Within r2SCAN with half a core hole, an O atom (neighbours Ga at 1.78 Å (which has 4 O), Ga at 1.97 Å (6 O), Ga at 2.00 Å (6 O)) in Ga2O3 in the amorphous phase (defect-free, quenched sample 8, 1 eV broadening, energy scale calibrated to ZnO's measured peak) (remark: such values missed their lab check; a learned potential made the glass) is found to have an oxygen K-edge XAS onset (0.25 Mb cross-section threshold) of 532.40 eV, a spectral centroid E_c of the oxygen K-edge absorption in the range 528 to 548 eV of 539.35 eV, an O K-edge XAS peak position (1st of 3 peaks) of 535.1 eV, an E_peak (O K-edge XAS, 2nd of 3 peaks) of 539.3 eV and a hν at O K-edge XAS peak 3 of 3 of 546.5 eV.

Within r2SCAN with a full core hole, an O atom (neighbours Ga at 1.84 Å (which has 4 O), Ga at 1.87 Å (4 O), Zn at 2.06 Å (2 O); 3.32 Å from the defect) at an O vacancy (charge 0; the missing O was bonded to 2 Ga and 2 Zn; nearest metals Zn at 1.6 Å, Zn at 1.6 Å, Ga at 1.9 Å, Ga at 2.5 Å and Ga at 3.5 Å) in Ga-Zn-O in the amorphous phase (Ga:Zn at. ratio 2:1) (1 eV broadening, energy scale calibrated to ZnO's measured peak) (remark: such values missed their lab check; a learned potential made the glass) is found to have an oxygen K-edge XAS onset (0.25 Mb cross-section threshold) of 532.37 eV, a spectral centroid E_c of the oxygen K-edge absorption in the range 528 to 548 eV of 538.57 eV, an O K-edge XAS peak position (1st of 3 peaks) of 533.8 eV, an E_peak (O K-edge XAS, 2nd of 3 peaks) of 537.2 eV and a hν at O K-edge XAS peak 3 of 3 of 544.7 eV.

An O atom (neighbours Ga at 1.87 Å (which has 5 O), In at 2.17 Å (6 O), In at 2.28 Å (6 O), In at 2.41 Å (6 O)) in In-Ga-O in the amorphous phase (In:Ga at. ratio 2:1) (defect-free, quenched sample 8, 1 eV broadening, energy scale calibrated to ZnO's measured peak) was studied in r2SCAN with half a core hole (remark: such values missed their lab check; a learned potential made the glass), where its oxygen K-edge XAS onset (0.25 Mb cross-section threshold) equals 532.15 eV, its spectral centroid E_c of the oxygen K-edge absorption in the range 528 to 548 eV equals 538.51 eV, its O K-edge XAS peak position (1st of 2 peaks) equals 534.7 eV and its E_peak (O K-edge XAS, 2nd of 2 peaks) equals 540.0 eV.

Within r2SCAN with half a core hole, an O atom (neighbours Ga at 1.92 Å (which has 5 O), In at 2.13 Å (6 O), In at 2.19 Å (6 O), Zn at 2.36 Å (5 O)) in a-InGaZnO (In:Ga:Zn = 2:3:1) (defect-free, quenched sample 5, rearranged to a lower form, 1 eV broadening, energy scale calibrated to ZnO's measured peak) (remark: such values missed their lab check; a learned potential made the glass) is found to have an oxygen K-edge XAS onset (0.25 Mb cross-section threshold) of 531.54 eV, a spectral centroid E_c of the oxygen K-edge absorption in the range 528 to 548 eV of 538.65 eV, an O K-edge XAS peak position (1st of 4 peaks) of 533.9 eV, an E_peak (O K-edge XAS, 2nd of 4 peaks) of 538.1 eV, a hν at O K-edge XAS peak 3 of 4 of 541.3 eV and an energy of the 4th of 4 peaks in the oxygen K-edge X-ray absorption spectrum of 545.5 eV.

Within r2SCAN with a full core hole, an O atom (neighbours Ga at 1.95 Å (which has 4 O), Zn at 1.95 Å (4 O), Zn at 1.96 Å (4 O), Zn at 2.02 Å (4 O)) in Ga-Zn-O in the amorphous phase (Ga:Zn at. ratio 1:5) (defect-free, quenched sample 3, 1 eV broadening, energy scale calibrated to ZnO's measured peak) (remark: such values missed their lab check; a learned potential made the glass) is found to have an oxygen K-edge XAS onset (0.25 Mb cross-section threshold) of 532.58 eV, a spectral centroid E_c of the oxygen K-edge absorption in the range 528 to 548 eV of 538.79 eV, an O K-edge XAS peak position (1st of 3 peaks) of 534.9 eV, an E_peak (O K-edge XAS, 2nd of 3 peaks) of 537.1 eV and a hν at O K-edge XAS peak 3 of 3 of 543.1 eV.

Within LAK with a full core hole on r2SCAN geometries, an O atom (neighbours Zn at 2.04 Å (which has 4 O), In at 2.11 Å (5 O), In at 2.19 Å (5 O), In at 2.33 Å (6 O)) in In-Zn-O in the amorphous phase (In:Zn at. ratio 1:2) (defect-free, quenched sample 2, 1 eV broadening, energy scale calibrated to ZnO's measured peak) (remark: such values missed their lab check; a learned potential made the glass) is found to have an oxygen K-edge XAS onset (0.25 Mb cross-section threshold) of 531.57 eV, a spectral centroid E_c of the oxygen K-edge absorption in the range 528 to 548 eV of 538.13 eV, an O K-edge XAS peak position (1st of 2 peaks) of 533.3 eV and an E_peak (O K-edge XAS, 2nd of 2 peaks) of 537.6 eV.

Within LAK with a full core hole on r2SCAN geometries, an O atom (neighbours Ga at 1.86 Å (which has 4 O), Zn at 1.96 Å (4 O), Zn at 2.05 Å (4 O), In at 2.26 Å (6 O)) in a-InGaZnO (In:Ga:Zn = 2:1:3) (defect-free, quenched sample 3, 1 eV broadening, energy scale calibrated to ZnO's measured peak) (remark: such values missed their lab check; a learned potential made the glass) is found to have an oxygen K-edge XAS onset (0.25 Mb cross-section threshold) of 532.41 eV, a spectral centroid E_c of the oxygen K-edge absorption in the range 528 to 548 eV of 538.56 eV, an O K-edge XAS peak position (1st of 3 peaks) of 534.3 eV, an E_peak (O K-edge XAS, 2nd of 3 peaks) of 537.8 eV and a hν at O K-edge XAS peak 3 of 3 of 540.6 eV.

An O atom (of a hydroxyl; neighbours In at 2.12 Å (which has 5 O), In at 2.14 Å (5 O); H at 0.981 Å; 0.98 Å from the defect) at interstitial H (charge +1; as a hydroxyl; nearest metals In at 2.6 Å, In at 2.7 Å, In at 2.7 Å, Zn at 2.9 Å and Ga at 3.0 Å) in a-InGaZnO (In:Ga:Zn = 3:1:2) (1 eV broadening, energy scale calibrated to ZnO's measured peak) was studied in LAK with a full core hole on r2SCAN geometries (remark: such values missed their lab check; a learned potential made the glass; the structure isn't a minimum in HSE06), where its oxygen K-edge XAS onset (0.25 Mb cross-section threshold) equals 533.15 eV, its spectral centroid E_c of the oxygen K-edge absorption in the range 528 to 548 eV equals 539.25 eV, its O K-edge XAS peak position (1st of 2 peaks) equals 534.6 eV and its E_peak (O K-edge XAS, 2nd of 2 peaks) equals 538.4 eV.

An O atom (neighbours Ga at 1.88 Å (which has 4 O), Ga at 1.98 Å (4 O), In at 2.04 Å (5 O)) in amorphous InGaZnO4 of low density (5.53 g/cm³) (defect-free, quenched sample 6, 1 eV broadening, energy scale calibrated to ZnO's measured peak) was studied in r2SCAN with half a core hole (remark: such values missed their lab check; a learned potential made the glass), where its oxygen K-edge XAS onset (0.25 Mb cross-section threshold) equals 531.80 eV, its spectral centroid E_c of the oxygen K-edge absorption in the range 528 to 548 eV equals 539.01 eV, its O K-edge XAS peak position (1st of 3 peaks) equals 534.6 eV, its E_peak (O K-edge XAS, 2nd of 3 peaks) equals 539.5 eV and its hν at O K-edge XAS peak 3 of 3 equals 545.2 eV.

Within r2SCAN with half a core hole, an O atom (neighbours Ga at 1.81 Å (which has 4 O), Zn at 2.13 Å (4 O), In at 2.18 Å (6 O), In at 2.30 Å (6 O)) in a-InGaZnO (In:Ga:Zn = 5:1:6) (defect-free, quenched sample 7, rearranged to a lower form, 1 eV broadening, energy scale calibrated to ZnO's measured peak) (remark: such values missed their lab check; a learned potential made the glass) is found to have an oxygen K-edge XAS onset (0.25 Mb cross-section threshold) of 532.23 eV, a spectral centroid E_c of the oxygen K-edge absorption in the range 528 to 548 eV of 538.82 eV, an O K-edge XAS peak position (1st of 2 peaks) of 534.4 eV and an E_peak (O K-edge XAS, 2nd of 2 peaks) of 541.2 eV.

An O atom (of a hydroxyl; neighbours Ga at 1.87 Å (which has 5 O), Ga at 1.98 Å (5 O); H at 0.964 Å; 0.96 Å from the defect) at interstitial H (charge +1; as a hydroxyl; nearest metals Ga at 2.5 Å, Ga at 2.5 Å, Ga at 2.8 Å, Ga at 2.8 Å and In at 3.0 Å) in amorphous In-Ga-Zn oxide (In:Ga:Zn = 1:4:1) (1 eV broadening, energy scale calibrated to ZnO's measured peak) was studied in LAK with a full core hole on r2SCAN geometries (remark: such values missed their lab check; a learned potential made the glass), where its oxygen K-edge XAS onset (0.25 Mb cross-section threshold) equals 533.77 eV, its spectral centroid E_c of the oxygen K-edge absorption in the range 528 to 548 eV equals 539.33 eV, its O K-edge XAS peak position (1st of 2 peaks) equals 536.6 eV and its E_peak (O K-edge XAS, 2nd of 2 peaks) equals 542.1 eV.

Within r2SCAN with a full core hole, an O atom (neighbours Zn at 1.92 Å (which has 4 O), Zn at 1.94 Å (4 O), Zn at 1.95 Å (4 O), Zn at 2.19 Å (4 O)) in In-Zn-O in the amorphous phase (In:Zn at. ratio 1:3) (defect-free, quenched sample 6, 1 eV broadening, energy scale calibrated to ZnO's measured peak) (remark: such values missed their lab check; a learned potential made the glass) is found to have an oxygen K-edge XAS onset (0.25 Mb cross-section threshold) of 531.90 eV, a spectral centroid E_c of the oxygen K-edge absorption in the range 528 to 548 eV of 538.64 eV, an O K-edge XAS peak position (1st of 4 peaks) of 534.7 eV, an E_peak (O K-edge XAS, 2nd of 4 peaks) of 536.5 eV, a hν at O K-edge XAS peak 3 of 4 of 539.7 eV and an energy of the 4th of 4 peaks in the oxygen K-edge X-ray absorption spectrum of 543.8 eV.

Within LAK with a full core hole on r2SCAN geometries, an O atom (neighbours Ga at 1.86 Å (which has 4 O), Ga at 1.86 Å (5 O), Zn at 2.21 Å (4 O), Zn at 2.27 Å (5 O); 2.61 Å from the defect) at an O vacancy (charge +2; the missing O was bonded to 2 Ga and 1 Zn; nearest metals Zn at 1.5 Å, Ga at 2.1 Å, Ga at 2.9 Å, Zn at 3.1 Å and Ga at 3.3 Å) in Ga-Zn-O in the amorphous phase (Ga:Zn at. ratio 1:1) (1 eV broadening, energy scale calibrated to ZnO's measured peak) (remark: such values missed their lab check; a learned potential made the glass; includes a lasting rearrangement of the glass) is found to have an oxygen K-edge XAS onset (0.25 Mb cross-section threshold) of 532.21 eV, a spectral centroid E_c of the oxygen K-edge absorption in the range 528 to 548 eV of 538.58 eV, an O K-edge XAS peak position (1st of 4 peaks) of 535.1 eV, an E_peak (O K-edge XAS, 2nd of 4 peaks) of 538.1 eV, a hν at O K-edge XAS peak 3 of 4 of 540.4 eV and an energy of the 4th of 4 peaks in the oxygen K-edge X-ray absorption spectrum of 543.9 eV.

An O atom (neighbours In at 2.09 Å (which has 5 O), In at 2.13 Å (4 O), In at 2.29 Å (6 O), In at 2.30 Å (6 O); 2.55 Å from the defect) at an O vacancy (charge +2; the missing O was bonded to 3 In; nearest metals In at 2.2 Å, In at 2.5 Å, Ga at 2.7 Å, Zn at 2.7 Å and Zn at 2.8 Å) in a-InGaZnO (In:Ga:Zn = 2:1:1) (1 eV broadening, energy scale calibrated to ZnO's measured peak) was studied in r2SCAN with half a core hole (remark: such values missed their lab check; a learned potential made the glass; includes a lasting rearrangement of the glass), where its oxygen K-edge XAS onset (0.25 Mb cross-section threshold) equals 531.09 eV, its spectral centroid E_c of the oxygen K-edge absorption in the range 528 to 548 eV equals 538.33 eV, its O K-edge XAS peak position (1st of 2 peaks) equals 532.5 eV and its E_peak (O K-edge XAS, 2nd of 2 peaks) equals 538.4 eV.

An O atom (neighbours Ga at 1.91 Å (which has 4 O), Ga at 1.98 Å (4 O), Zn at 2.03 Å (4 O), In at 2.29 Å (5 O); 3.05 Å from the defect) at an O vacancy (charge +2; the missing O was bonded to 2 In and 2 Zn; nearest metals Zn at 2.2 Å, Zn at 2.2 Å, Ga at 2.7 Å, In at 2.8 Å and In at 2.9 Å) in amorphous In-Ga-Zn oxide (In:Ga:Zn = 1:1:4) (1 eV broadening, energy scale calibrated to ZnO's measured peak) was studied in LAK with a full core hole on r2SCAN geometries (remark: such values missed their lab check; a learned potential made the glass), where its oxygen K-edge XAS onset (0.25 Mb cross-section threshold) equals 532.41 eV, its spectral centroid E_c of the oxygen K-edge absorption in the range 528 to 548 eV equals 538.61 eV, its O K-edge XAS peak position (1st of 2 peaks) equals 534.7 eV and its E_peak (O K-edge XAS, 2nd of 2 peaks) equals 539.2 eV.

An O atom (neighbours In at 2.07 Å (which has 5 O), In at 2.18 Å (6 O), In at 2.23 Å (5 O), In at 2.47 Å (6 O)) in a-InGaZnO (In:Ga:Zn = 5:1:3) (defect-free, quenched sample 6, 1 eV broadening, energy scale calibrated to ZnO's measured peak) was studied in LAK with a full core hole on r2SCAN geometries (remark: such values missed their lab check; a learned potential made the glass), where its oxygen K-edge XAS onset (0.25 Mb cross-section threshold) equals 530.93 eV, its spectral centroid E_c of the oxygen K-edge absorption in the range 528 to 548 eV equals 538.25 eV, its O K-edge XAS peak position (1st of 3 peaks) equals 532.5 eV, its E_peak (O K-edge XAS, 2nd of 3 peaks) equals 536.6 eV and its hν at O K-edge XAS peak 3 of 3 equals 539.7 eV.

Within r2SCAN with a full core hole, an O atom (neighbours Ga at 1.85 Å (which has 4 O), Ga at 1.87 Å (4 O), Ga at 2.03 Å (4 O); 2.97 Å from the defect) at an O vacancy (charge +2; the missing O was bonded to 3 Ga and 1 Zn; nearest metals Ga at 1.9 Å, Zn at 2.4 Å, Ga at 2.4 Å, Ga at 2.5 Å and Ga at 3.2 Å) in Ga-Zn-O in the amorphous phase (Ga:Zn at. ratio 5:1) (1 eV broadening, energy scale calibrated to ZnO's measured peak) (remark: such values missed their lab check; a learned potential made the glass) is found to have an oxygen K-edge XAS onset (0.25 Mb cross-section threshold) of 532.13 eV, a spectral centroid E_c of the oxygen K-edge absorption in the range 528 to 548 eV of 539.03 eV, an O K-edge XAS peak position (1st of 5 peaks) of 533.1 eV, an E_peak (O K-edge XAS, 2nd of 5 peaks) of 537.1 eV, a hν at O K-edge XAS peak 3 of 5 of 541.0 eV and an energy of the 4th of 5 peaks in the oxygen K-edge X-ray absorption spectrum of 542.9 eV.

Within r2SCAN with half a core hole, an O atom (neighbours In at 2.14 Å (which has 4 O), In at 2.21 Å (6 O), Zn at 2.28 Å (4 O), In at 2.33 Å (5 O)) in In-Zn-O in the amorphous phase (In:Zn at. ratio 5:1) (defect-free, quenched sample 7, rearranged to a lower form, 1 eV broadening, energy scale calibrated to ZnO's measured peak) (remark: such values missed their lab check; a learned potential made the glass) is found to have an oxygen K-edge XAS onset (0.25 Mb cross-section threshold) of 530.79 eV, a spectral centroid E_c of the oxygen K-edge absorption in the range 528 to 548 eV of 538.15 eV, an O K-edge XAS peak position (1st of 3 peaks) of 533.5 eV, an E_peak (O K-edge XAS, 2nd of 3 peaks) of 536.9 eV and a hν at O K-edge XAS peak 3 of 3 of 546.3 eV.

An O atom (neighbours Ga at 1.92 Å (which has 4 O), In at 2.15 Å (5 O), In at 2.25 Å (6 O), In at 2.34 Å (6 O); 3.96 Å from the defect) at an O vacancy (charge +2; the missing O was bonded to 1 In and 2 Ga; nearest metals Ga at 2.1 Å, In at 2.3 Å, Ga at 2.4 Å, Ga at 3.0 Å and In at 3.5 Å) in amorphous In-Ga oxide (In:Ga = 1:1) (1 eV broadening, energy scale calibrated to ZnO's measured peak) was studied in LAK with a full core hole on r2SCAN geometries (remark: such values missed their lab check; a learned potential made the glass), where its oxygen K-edge XAS onset (0.25 Mb cross-section threshold) equals 531.82 eV, its spectral centroid E_c of the oxygen K-edge absorption in the range 528 to 548 eV equals 538.07 eV, its O K-edge XAS peak position (1st of 3 peaks) equals 534.2 eV, its E_peak (O K-edge XAS, 2nd of 3 peaks) equals 535.7 eV and its hν at O K-edge XAS peak 3 of 3 equals 537.8 eV.

Within r2SCAN with a full core hole, an O atom (neighbours In at 2.11 Å (which has 5 O), In at 2.15 Å (6 O), In at 2.22 Å (6 O), In at 2.40 Å (6 O)) in a-InGaZnO (In:Ga:Zn = 3:2:1) (defect-free, quenched sample 7, 1 eV broadening, energy scale calibrated to ZnO's measured peak) (remark: such values missed their lab check; a learned potential made the glass) is found to have an oxygen K-edge XAS onset (0.25 Mb cross-section threshold) of 531.39 eV, a spectral centroid E_c of the oxygen K-edge absorption in the range 528 to 548 eV of 538.32 eV, an O K-edge XAS peak position (1st of 3 peaks) of 533.5 eV, an E_peak (O K-edge XAS, 2nd of 3 peaks) of 537.4 eV and a hν at O K-edge XAS peak 3 of 3 of 543.5 eV.

An O atom (neighbours Ga at 1.82 Å (which has 4 O), Ga at 1.97 Å (5 O), In at 2.19 Å (5 O)) in In-Ga-O in the amorphous phase (In:Ga at. ratio 1:5) (defect-free, quenched sample 4, 1 eV broadening, energy scale calibrated to ZnO's measured peak) was studied in LAK with a full core hole on r2SCAN geometries (remark: such values missed their lab check; a learned potential made the glass), where its oxygen K-edge XAS onset (0.25 Mb cross-section threshold) equals 531.94 eV, its spectral centroid E_c of the oxygen K-edge absorption in the range 528 to 548 eV equals 538.32 eV, its O K-edge XAS peak position (1st of 4 peaks) equals 533.1 eV, its E_peak (O K-edge XAS, 2nd of 4 peaks) equals 535.3 eV, its hν at O K-edge XAS peak 3 of 4 equals 539.7 eV and its energy of the 4th of 4 peaks in the oxygen K-edge X-ray absorption spectrum equals 544.0 eV.

Within r2SCAN with half a core hole, an O atom (neighbours Zn at 1.92 Å (which has 4 O), Zn at 2.02 Å (5 O), In at 2.15 Å (5 O), In at 2.23 Å (6 O)) in In-Zn-O in the amorphous phase (In:Zn at. ratio 2:1) (defect-free, quenched sample 7, 1 eV broadening, energy scale calibrated to ZnO's measured peak) (remark: such values missed their lab check; a learned potential made the glass) is found to have an oxygen K-edge XAS onset (0.25 Mb cross-section threshold) of 531.69 eV, a spectral centroid E_c of the oxygen K-edge absorption in the range 528 to 548 eV of 538.66 eV, an O K-edge XAS peak position (1st of 6 peaks) of 533.2 eV, an E_peak (O K-edge XAS, 2nd of 6 peaks) of 534.9 eV, a hν at O K-edge XAS peak 3 of 6 of 537.3 eV and an energy of the 4th of 6 peaks in the oxygen K-edge X-ray absorption spectrum of 538.6 eV.

An O atom (neighbours Zn at 1.85 Å (which has 4 O), Zn at 1.88 Å (4 O), Zn at 1.89 Å (4 O)) in Ga-Zn-O in the amorphous phase (Ga:Zn at. ratio 1:2) (defect-free, quenched sample 7, 1 eV broadening, energy scale calibrated to ZnO's measured peak) was studied in r2SCAN with half a core hole (remark: such values missed their lab check; a learned potential made the glass), where its oxygen K-edge XAS onset (0.25 Mb cross-section threshold) equals 531.40 eV, its spectral centroid E_c of the oxygen K-edge absorption in the range 528 to 548 eV equals 539.06 eV, its O K-edge XAS peak position (1st of 2 peaks) equals 538.5 eV and its E_peak (O K-edge XAS, 2nd of 2 peaks) equals 545.4 eV.

An O atom (neighbours Zn at 1.93 Å (which has 4 O), Zn at 1.96 Å (4 O), Zn at 1.99 Å (4 O), Zn at 2.28 Å (4 O)) in In-Zn-O in the amorphous phase (In:Zn at. ratio 1:5) (defect-free, quenched sample 4, 1 eV broadening, energy scale calibrated to ZnO's measured peak) was studied in LAK with a full core hole on r2SCAN geometries (remark: such values missed their lab check; a learned potential made the glass), where its oxygen K-edge XAS onset (0.25 Mb cross-section threshold) equals 531.61 eV, its spectral centroid E_c of the oxygen K-edge absorption in the range 528 to 548 eV equals 538.75 eV, its O K-edge XAS peak position (1st of 3 peaks) equals 533.4 eV, its E_peak (O K-edge XAS, 2nd of 3 peaks) equals 538.0 eV and its hν at O K-edge XAS peak 3 of 3 equals 540.5 eV.

An O atom (neighbours Ga at 1.80 Å (which has 4 O), Zn at 1.91 Å (4 O), Zn at 1.92 Å (5 O); 3.78 Å from the defect) at an O vacancy (charge 0; the missing O was bonded to 2 Ga and 1 Zn; nearest metals Ga at 1.0 Å, Ga at 2.0 Å, Zn at 2.4 Å, Zn at 3.1 Å and Zn at 3.6 Å) in a-InGaZnO (In:Ga:Zn = 1:3:6) (1 eV broadening, energy scale calibrated to ZnO's measured peak) was studied in LAK with a full core hole on r2SCAN geometries (remark: such values missed their lab check; a learned potential made the glass), where its oxygen K-edge XAS onset (0.25 Mb cross-section threshold) equals 532.40 eV, its spectral centroid E_c of the oxygen K-edge absorption in the range 528 to 548 eV equals 538.37 eV, its O K-edge XAS peak position (1st of 2 peaks) equals 535.9 eV and its E_peak (O K-edge XAS, 2nd of 2 peaks) equals 545.5 eV.

Within LAK with a full core hole on r2SCAN geometries, an O atom (neighbours Zn at 1.90 Å (which has 4 O), Zn at 2.02 Å (4 O), In at 2.11 Å (6 O), In at 2.20 Å (6 O)) in amorphous In-Ga-Zn oxide (In:Ga:Zn = 1:1:2) (defect-free, quenched sample 7, 1 eV broadening, energy scale calibrated to ZnO's measured peak) (remark: such values missed their lab check; a learned potential made the glass) is found to have an oxygen K-edge XAS onset (0.25 Mb cross-section threshold) of 532.08 eV, a spectral centroid E_c of the oxygen K-edge absorption in the range 528 to 548 eV of 538.48 eV, an O K-edge XAS peak position (1st of 2 peaks) of 533.6 eV and an E_peak (O K-edge XAS, 2nd of 2 peaks) of 538.2 eV.

Within r2SCAN with half a core hole, an O atom (neighbours Ga at 1.86 Å (which has 4 O), Ga at 1.87 Å (4 O), In at 2.29 Å (5 O)) in amorphous In-Ga oxide (In:Ga = 1:2) (defect-free, quenched sample 5, 1 eV broadening, energy scale calibrated to ZnO's measured peak) (remark: such values missed their lab check; a learned potential made the glass) is found to have an oxygen K-edge XAS onset (0.25 Mb cross-section threshold) of 532.03 eV, a spectral centroid E_c of the oxygen K-edge absorption in the range 528 to 548 eV of 538.88 eV, an O K-edge XAS peak position (1st of 3 peaks) of 533.7 eV, an E_peak (O K-edge XAS, 2nd of 3 peaks) of 537.0 eV and a hν at O K-edge XAS peak 3 of 3 of 540.0 eV.

An O atom (neighbours Zn at 2.05 Å (which has 4 O), In at 2.08 Å (4 O), In at 2.10 Å (6 O), In at 2.17 Å (5 O); 2.25 Å from the defect) at an O vacancy (charge +2; the missing O was bonded to 1 In and 3 Zn; nearest metals Zn at 1.9 Å, Zn at 2.4 Å, Zn at 2.4 Å, In at 2.6 Å and Zn at 3.1 Å) in amorphous In-Ga-Zn oxide (In:Ga:Zn = 2:1:2) (1 eV broadening, energy scale calibrated to ZnO's measured peak) was studied in LAK with a full core hole on r2SCAN geometries (remark: such values missed their lab check; a learned potential made the glass), where its oxygen K-edge XAS onset (0.25 Mb cross-section threshold) equals 531.66 eV, its spectral centroid E_c of the oxygen K-edge absorption in the range 528 to 548 eV equals 538.56 eV, its O K-edge XAS peak position (1st of 3 peaks) equals 533.9 eV, its E_peak (O K-edge XAS, 2nd of 3 peaks) equals 538.2 eV and its hν at O K-edge XAS peak 3 of 3 equals 543.3 eV.

An O atom (of a hydroxyl; neighbours Ga at 1.88 Å (which has 4 O), Zn at 2.15 Å (5 O), In at 2.32 Å (6 O); H at 1.023 Å; 1.02 Å from the defect) at interstitial H (charge +1; as a hydroxyl; nearest metals In at 2.5 Å, Ga at 2.6 Å, Zn at 2.6 Å, In at 2.6 Å and In at 2.7 Å) in a-InGaZnO (In:Ga:Zn = 3:1:1) (1 eV broadening, energy scale calibrated to ZnO's measured peak) was studied in r2SCAN with a full core hole (remark: such values missed their lab check; a learned potential made the glass), where its oxygen K-edge XAS onset (0.25 Mb cross-section threshold) equals 533.68 eV, its spectral centroid E_c of the oxygen K-edge absorption in the range 528 to 548 eV equals 539.94 eV, its O K-edge XAS peak position (1st of 2 peaks) equals 535.8 eV and its E_peak (O K-edge XAS, 2nd of 2 peaks) equals 539.5 eV.

The O atom (of those within 4 Å) whose 1s level changes most at an O vacancy (charge 0) in amorphous In-Ga-Zn oxide (In:Ga:Zn = 1:3:2) was studied in r2SCAN with half a core hole (remark: such values missed their lab check; a learned potential made the glass; some sites include a lasting rearrangement of the glass), where its O K-edge XAS onset energy averaged over 32 sites (at a cross section of 0.25 Mb, broadened by 1 eV, aligned to the experimental ZnO peak) equals 532.19 eV, its minimum O K-edge absorption onset over 32 sites (cross-section threshold 0.25 Mb, 1 eV broadening, calibrated to the measured ZnO peak) equals 531.34 eV, its highest O K-edge XAS onset energy among 32 sites (at a cross section of 0.25 Mb, broadened by 1 eV, aligned to the experimental ZnO peak) equals 533.04 eV, its 1σ scatter of the O K-edge XAS onset over 32 sites equals 0.45 eV, its mean E_onset at the O K edge (10 sites bonded to 2 Ga + 1 Zn, threshold 0.25 Mb, broadening 1 eV, calibrated to expt. ZnO peak) equals 532.36 eV and its mean E_onset at the O K edge (5 sites bonded to 1 Ga + 3 Zn, threshold 0.25 Mb, broadening 1 eV, calibrated to expt. ZnO peak) equals 532.03 eV.